With LAK ΔSCF on r2SCAN geometries, we obtain for a Ga atom (with a share of the trapped electrons; neighbours O at 1.82, 2.00 and 2.01 Å; H at 2.18 Å; nearest metal Ga at 2.46 Å; 1.61 Å from the defect) at an O vacancy holding one H (charge -1; as H on metal; the missing O was bonded to 2 Ga and 1 Zn; nearest metals Ga at 1.6 Å, Ga at 1.7 Å, Zn at 2.1 Å, Zn at 2.6 Å and Zn at 3.5 Å) in amorphous ternary oxide containing gallium and zinc in a mole ratio of 1 to 2 (remark: not checked against measurements; a learned potential made the glass; metals trap two of the electrons, and in HSE06 such forms are almost never as stable as charge +1; without the cell's charged background, about 0.2 eV higher per unit of positive charge) a Ga 2p chemical shift in binding energy, referenced to the average of all Ga sites in the defect-free film of -0.20 eV.

With r2SCAN-D4//ωB97X-D3(BJ), we obtain for ion-pair production in the gas phase (e + RuI$_2$(CO)$_3$ → CO⁺ + RuI$_2$(CO)$_2$⁻ + e) (remark: not checked against measurements) an E$_{th}$ (thermochemical, 0 K) of 12.09 eV.

With rev-vdW-DF2//r2SCAN+rVV10, we obtain for an inhibitor layer of 1,2-ethanedithiol (bound by ethanedithiol + OH* → C2H5S2* + H2O) on a-Al$_2$O$_3$ with a surface OH coverage of 7.2 per nm² (surface cell area 1.11 nm²) (remark: r2SCAN+rVV10 missed its lab check on layers' densities and losses; one patch of a glass that a learned potential made; the slab has a lower form) a reaction energy per newly adsorbed molecule as the surface density rises from 0 to 0.9 molecules/nm² of -0.15 eV and a reaction energy per newly adsorbed molecule as the surface density rises from 0.9 to 1.8 molecules/nm² of -0.40 eV.

Calculations on ZrO$_2$:Ca (Pca2₁, 3.12% cation-site substitution, 1.56% of O sites vacant for charge balance) ((111) thin film, +1% epitaxial strain, one Zr$_{31}$CaO$_{63}$ SQS supercell, lowest unconstrained path found for ferroelectric switching of 32 f.u.) with HSE06 on r2SCAN+rVV10 geometries (remark: not checked against measurements) yield an activation barrier for ferroelectric switching of 22.0 meV per formula unit.

With HSE06 on r2SCAN geometries, we obtain for an O atom (bonded to 3 In; 3.03 Å from the defect) at interstitial H (charge -1; as a hydroxyl; nearest metals Zn at 2.6 Å, In at 2.6 Å, In at 2.7 Å, Ga at 2.8 Å and Ga at 3.1 Å) in a-InGaZnO (In:Ga:Zn = 4:2:3) (remark: such values missed their lab check; a learned potential made the glass; it may ionize in a larger cell; metals trap two of the electrons, and in HSE06 such forms are almost never as stable as charge +1) a ¹⁷O NMR quadrupolar coupling parameter C_Q of 5.69 MHz.

Calculations on (Ca, Zr)-codoped w-AlN with Ca on 16.7% and Zr on 16.7% of cation sites ((0001)-oriented film at -2% biaxial strain, single Al$_{32}$Ca$_8$Zr$_8$N$_{48}$ special quasirandom structure) with LDA (remark: the same calculation in r2SCAN+rVV10 missed its lab check) yield an optical dielectric constant normal to the c-axis of 5.57 and a high-frequency dielectric constant parallel to the c axis of 5.74.

With B2GP-PLYP-D3(BJ)//ωB97X-D3(BJ), we obtain for gaseous RuMeCl3 (name: trichloro(methyl)ruthenium) (remark: not checked against measurements; a ground state's spin is unsure; spin-contaminated) a vertical electron affinity (VEA) of 2.31 eV, an adiabatic electron affinity EA_ad of 3.05 eV and a vertical detachment energy of the anion of 3.35 eV.

With HSE06, we obtain for Si_2O≡Si dangling bond near the interface in Si(001)/SiO$_2$/HfO$_2$ (0.5 Å into the Si from interface 4, the lower (001) face of Si against SiO2, total charge 0, reaction: Si-H + H2S → Si-SH + H2) (remark: one path at one site in one model; not checked against measurements) an energy of the initial state with respect to a lone neutral passivated site and a free H$_2$S molecule of -0.25 eV and an E(TS) w.r.t. isolated passivated site (q = 0) + gas-phase H$_2$S of 1.42 eV.